DFT results

Q: What does PBE0-D3(BJ)//ωB97X-D3(BJ) give for the dissociation of OsF2 into OsF and F in the gas phase (remark: not checked against measurements; includes a large, rough spin-orbit shift)?
A: The BDE(0 K) is 5.22 eV.